Calculated properties

At the HSE06 + transition-state theory with r2SCAN prefactors level, H interstitial in 2:1:1 (In:Ga:Zn) amorphous In-Ga-Zn oxide (171-atom model no. 8) (remark: a learned potential made the glass; the activation energy is too high, to judge by measurements) shows an activation energy of the defect's diffusivity (charge +1, 100 to 400 °C) of 1.62 eV and a log10 of the diffusivity's Arrhenius prefactor in cm²/s (charge +1, 100 to 400 °C) of -1.2. According to RPBE on rescaled r2SCAN geometries, a freestanding 1.73-nm-thick (100)-oriented thin film of Ir (space group Fm-3m, no. 225) (conduction along [011] at 300 K, 9 atomic planes thick) (remark: not checked against measurements) has a ballistic conductance per width of 35.3 G₀/nm, a ballistic conductance per cross-sectional area of 1.57 ×10¹⁵ S/m², a ratio to the bulk's ballistic conductance per area of 0.785 and a ratio to the bulk's conductivity (at the same constant relaxation time) of 0.655. According to optB88-vdW//rev-vdW-DF2, the reaction cyclo[CH2CHCHCHCHCH]* → C6H6* + H* on Ru(10-15) (remark: the same calculation in rev-vdW-DF2 missed its lab check) has an activation barrier from the adsorbed reactant of 0.42 eV. According to transition-state theory with Eckart tunneling on CCSD(T)//ωB97X-D3(BJ), the gas-phase silylation reaction Zn(C2H5)2 + SiH2Cl2 → Zn(SiHCl2)(C2H5) + C2H6 (remark: not checked against measurements; its basis overbinds saddles with such heavy atoms, so the barrier is probably too low) has a log10 of the rate constant in cm³ molecule⁻¹ s⁻¹ (100 °C, high-pressure limit) of -35.8, a log10 of the rate constant in cm³ molecule⁻¹ s⁻¹ (200 °C, high-pressure limit) of -31.5, a log10 of the rate constant in cm³ molecule⁻¹ s⁻¹ (300 °C, high-pressure limit) of -28.6 and a log10 of the rate constant in cm³ molecule⁻¹ s⁻¹ (400 °C, high-pressure limit) of -26.6.